DFT results

aqueous [MoF5(OH)]²⁻, octahedral, triplet by B3LYP-D4/C-PCM with 12 explicit outer waters → mean bond length from Mo to F 1.999 Å, mean bond length from Mo to hydroxide 1.931 Å, number of hydrogen bonds donated to the outer waters 1, number of hydrogen bonds accepted from the outer waters 8
glassy GeO2, reaction Ge-O + H2O → Ge-OH + H-O of one molecule with one Ge-O bond, product state for one 1.75 Å Ge–O bond chosen for a low-energy transition state, attacked Ge bonded to 4 O, leaving O bonded to 2 Ge with a bond angle of 126° by r²SCAN+rVV10 (remark: a learned potential made the glass) → Bader charge of the attacked Ge 2.53 e, Bader charge of the leaving O -1.22 e, Bader charge of the molecule's O -1.25 e, Bader charge of the transferred H 0.63 e
(0001)-oriented wurtzite-type Ga0.67Sc0.33N between Mo-terminated MoN(0001) electrodes at zero bias, 8 cation planes thick, ordered alloy with zigzag chains of the rarer cation, NiAs-type MoN strained to fit the film, single domain, at the interface that the polarization points away from by r²SCAN+rVV10 (remark: not checked against measurements; an interface reacted) → distance from the film's outermost cations to the electrode's first plane 2.48 Å, buckling of the electrode's first plane 0.08 Å, Bader charge of the nearer half of the electrode 7.79 e/nm², mean Bader charge of the film's outermost N -1.38 e, greatest height of the film's N beyond its outermost cations 1.23 Å
reaction Sc(CH3CH(CH2)CH3)I2* → Sc(CH3C(CH2)CH3)I2* + H* on Al/Sc-terminated Al3Sc(111) by rev-vdW-DF2 (remark: this method puts whole depositions too far uphill) → reaction energy (each species adsorbed separately) 0.01 eV
amorphous oxide with a metal composition of In:Ga:Zn = 4:2:3, In atom (bonded to 5 O; 3.98 Å from the defect) at an O vacancy (charge +2; the missing O was bonded to 2 In, 1 Ga and 1 Zn; nearest metals Zn at 2.0 Å, In at 2.2 Å, Ga at 2.3 Å, In at 2.6 Å and Zn at 3.1 Å) by LAK on r²SCAN geometries (remark: such values missed their lab check, which had only other elements; a learned potential made the glass) → quadrupole coupling C_Q of ¹¹⁵In -347 MHz
Ti-doped tetragonal Hf0.5Zr0.5O2 (P42/nmc) with 6.25% of the cation sites substituted, epitaxial constraint: polar phase (001), biaxial strain -1%, orientation of lowest energy for this phase, 1 SQS, Hf15Zr15Ti2O64 by r2SCAN (remark: the same calculation in r2SCAN+rVV10 missed its lab check; the tetragonal cell has distorted in this method) → energy relative to the polar Pca21 film 40.4 meV per formula unit
H-terminated Ru(0001) with one H atom in every fcc hollow, reaction HfCp(NMe2)3 → C11H22HfN3* + H* (by C-H scission; HfCp(NMe2)3 = (cyclopentadienyl)tris(dimethylamido)hafnium), A = 1.01 nm² per cell by RPBE//r²SCAN+rVV10 (remark: not checked against measurements) → reaction energy (from the separated reactants to the adsorbed products, with the surface annealed) 1.76 eV
Ge dangling bond with two Ge and one Si back-bond near the SiO2/Si0.25Ge0.75(001) interface, the Si0.25Ge0.75 relaxed, 0.5 Å into the Si0.25Ge0.75 from interface 2, total charge 0, reaction: Ge-H → bare Ge + H in a nearby bond by RPBE (remark: one path at one site in one model; the same calculation in HSE06 missed its lab check) → forward barrier 2.05 eV